DFT results

Q: What does r2SCAN give for Zr3V2C5 [R-3m] (remark: doubtful: the cell's symmetry or starting geometry may have kept it from a lower structure)?
A: The density of states within about 0.4 eV of the Fermi level is 0.350 states/eV per atom.

Task: estimate the PET-OMat-S (machine-learned potential) result for Hf₂Fe₂IrRhAlIn [No. 24].
Answer: volume 15.4 Å³/atom

Q: What does PBEsol give for Cr₂WMoC₄ [No. 25]?
A: The density of states within about 0.4 eV of the Fermi level is 0.288 states/eV per atom.

Task: estimate the HSEsol result for the (110) surface of Sc4RhGa3 [P4/mmm] (7.0 Å film).
Answer: work function 4.02 eV

Task: estimate the LDA result for BaAg₂GeS₄ [No. 121] (remark: doubtful: it includes the strain energy of another functional's geometry).
Answer: formation energy -0.84 eV/atom

Task: estimate the HSE06 result for a neutral missing indium atom in Sc₃Ir₂In₃ [No. 189] (pure-element reservoirs, 24-atom supercell) (remark: doubtful: it includes the strain energy of another functional's geometry).
Answer: formation energy 1.96 eV

Q: What does HSE03 give for InSn₃Se₄ [No. 123]?
A: The calculated band gap is 0.00 eV.

Q: What does r2SCAN give for Sc₅GeS₄ (100) [No. 87] (8.2 Å thin film)?
A: The mean distance to the nearest neighbour is 2.518 Å, the distance between the film's outermost nuclei is 7.613 Å and the shortest distance between two atoms is 2.431 Å.

Q: What does HSE12s give for a nanosheet of Mo₂S₃Te [No. 12] (layer count 1)?
A: The calculated band gap is 1.91 eV.

Task: estimate the HSE06 result for FeCo₅ [No. 65].
Answer: calculated band gap 0.00 eV

Q: What does HSE06 give for CaV₃O₈ (110) [No. 12] (4.7 Å thin film)?
A: The magnetic moment is 0.08 μB/atom.

Q: What does r2SCAN give for Mn₃FeSn₂F₁₂ [No. 5]?
A: The largest spin moment on one atom is 4.394 μB.

Q: What does r2SCAN give for BaIn₂Te₄ (100) [No. 125] (12.7 Å thin film)?
A: The electron affinity is 4.12 eV.

Task: estimate the SCAN+rVV10 result for a neutral gallium-on-selenium antisite defect (site 3 of 3) in Ga₄Se₃S [No. 187] (48-atom host supercell) (remark: doubtful: the moment doesn't fit the electron count, so bands are partly filled on this k-mesh).
Answer: net spin moment of the cell 0.754 μB and largest spin moment on one atom 0.127 μB

Task: estimate the LDA result for a neutral missing gallium atom (site 6 of 7) in Ga₇P₄As₃ [No. 8] (42-atom host supercell) (remark: doubtful).
Answer: net spin moment of the cell 0.901 μB

Task: estimate the MS1 result for PbCdSn₂Te₄ [No. 10].
Answer: calculated gap between filled and empty levels 0.000 eV

Q: What does r2SCAN give for Ga substituting for Hg (next to 4 Se) in Hg3Zn5SSe7 [Pm] (1 in 6)?
A: The lattice constant a is 8.241 Å, the lattice constant b is 4.097 Å, the lattice constant c is 12.37 Å, the mean distance from the doped site to its 4 nearest neighbours is 2.467 Å and the change in volume per atom is -0.256 %.

Q: What does PBEsol give for Ta₄FeZn (101) [No. 124] (3.9 Å thin film)?
A: The surface energy is 2.70 J/m2.

Q: What does HSE06 give for Nb₂WMo₄ (100) [No. 42] (7.9 Å thin film)?
A: The density of states within about 0.2 eV of the Fermi level is 0.634 states/eV per atom.

Task: estimate the r2SCAN+D3(BJ) result for Ga2PbBr6 [R3].
Answer: hole mass (harmonic mean over directions) 1.087 m_e, shear modulus (Hill average) 4.82 GPa, Young's modulus (Hill average) 12.36 GPa, elastic constant C11 20.05 GPa, elastic constant C12 6.19 GPa and elastic constant C13 3.51 GPa

Task: estimate the LDA result for germanium carbide (GeC) [No. 187].
Answer: calculated band gap 0.55 eV

Q: What does PBEsol give for a zinc dopant on a gallium site in La₅Ru₂Ga [No. 69] (1-in-4 replacement)?
A: The density of states within about 0.4 eV of the Fermi level is 0.919 states/eV per atom.

Task: estimate the r2SCAN result for Ba₂Sc₂Sb₂P [No. 139].
Answer: density of states within about 0.4 eV of the Fermi level 0.810 states/eV per atom

Q: What does r2SCAN+rVV10 give for a neutral zirconium-on-vanadium antisite defect in ZrVO₄F [No. 12] (28-atom host supercell)?
A: The net spin moment of the cell is 1 μB and the largest spin moment on one atom is 0.417 μB.

Q: What does r2SCAN give for an iron dopant on a copper site in chalcopyrite CuBSe₂ (1-in-8 replacement)?
A: The substitution energy is 0.78 eV.

Task: estimate the PBEsol+DMFT result for a nitrogen dopant on a carbon site (next to 5 Ti and 1 V) in Ti₂VC₃ [No. 139] (with 16.7% nitrogen).
Answer: largest lasting moment of a d shell in the paramagnet 0.241 μB and largest instantaneous moment of a d shell 1.752 μB

Q: What does HISS give for a neutral La vacancy in LaSc3O6 [R3] (40-atom cell)?
A: The calculated widest gap near the Fermi level is 3.756 eV, the calculated gap between filled and empty levels is 2.829 eV, the net spin moment of the cell is 3 μB and the largest spin moment on one atom is 0.812 μB.

Task: estimate the rMS-RPBEl result for an arsenic dopant on an antimony site in Ca₆PdSb₂ [No. 189] (1-in-6 replacement).
Answer: density of states within about 0.4 eV of the Fermi level 0.561 states/eV per atom

Q: What does HSE06 give for the (010) surface of BiInSe3 [Pnma] (8.2 Å film)?
A: The mean distance to the nearest neighbour is 2.628 Å, the distance between the film's outermost nuclei is 7.570 Å and the shortest distance between two atoms is 2.539 Å.

Q: What does HSE06 give for an oxygen dopant on a fluorine site (next to 1 Bi and 1 Zn) in ZnBi₂F₈ [No. 12] (1-in-32 replacement)?
A: The calculated widest gap near the Fermi level is 3.464 eV, the calculated gap between filled and empty levels is 3.464 eV, the net spin moment of the cell is 1 μB and the largest spin moment on one atom is 0.869 μB.

Q: What does PBEsol give for Cs₃ReO₄ [No. 121] (remark: without LO-TO splitting)?
A: The highest zone-center phonon is 848 cm-1.

Q: What does r2SCAN give for Pd₅In₂Ge (100) [No. 55] (11.2 Å thin film)?
A: The surface energy is 1.02 J/m2.